## acetone adsorbed on bare Mo(110), coverage 0.89 per nm², intact
rev-vdW-DF2 results
remark: the same calculation in r2SCAN+rVV10 missed its lab check
electronic adsorption energy ΔE_ads, exothermic negative: -1.92 eV

## RuCp2 adsorbed on Si(100)-(2×1), with one OH and one H on each dimer, and every OH on the same side of the row, molecular adsorption, coverage 0.85 nm⁻²
CCSD(T)-corrected RPA+rSE//r2SCAN+rVV10 results
remark: not checked against measurements
electronic adsorption energy ΔE_ads, exothermic negative: -0.72 eV

## Hf(MeCp)2Me(OMe) adsorbed on dried amorphous SiO2, with strained, exposed Si and 1.4 free OH per nm², molecular adsorption, coverage 0.69 nm⁻²
ωB97M-V//r2SCAN+rVV10 results
remark: the same calculation in r2SCAN+rVV10 missed its lab check; one small patch, and a learned potential made the glass; the surface is metastable, as it has a lower form
electronic adsorption energy ΔE_ads, exothermic negative: -2.40 eV

## NH3 adsorbed on the Ru(0001) surface precovered with 2.0 × 10^14 CH2CHCHCH2/cm², surface cell area 1.02 nm²
RPBE//rev-vdW-DF2 results
remark: the same calculation in rev-vdW-DF2 missed its lab check on clean surfaces
adsorbate binding energy (negative = attractive): -0.19 eV
change in adsorbate binding energy from the clean surface (positive = weakened, negative = strengthened): 0.45 eV

## H2O2 adsorbed on fluorinated α-Al2O3(0001), with 15.3 bridging F per nm², coverage 0.73 per nm², intact
ωB97M-V//r2SCAN+rVV10 results
remark: not checked against measurements
electronic adsorption energy ΔE_ads, exothermic negative: -0.22 eV

## NH2 adsorbate on a bare m-HfO2(-111) slab, molecular adsorption, coverage 0.76 nm⁻²
RPBE-D3//r2SCAN+rVV10 results
remark: not checked against measurements
electronic adsorption energy ΔE_ads, exothermic negative: -1.18 eV

## HCOOH adsorbed on β-Si3N4(0001) with 6.0 OH and 6.0 NH per nm², coverage 0.67 per nm², intact
rev-vdW-DF2//r2SCAN+rVV10 results
remark: not checked against measurements; the surface is metastable, as it has a lower form
electronic adsorption energy ΔE_ads, exothermic negative: -0.65 eV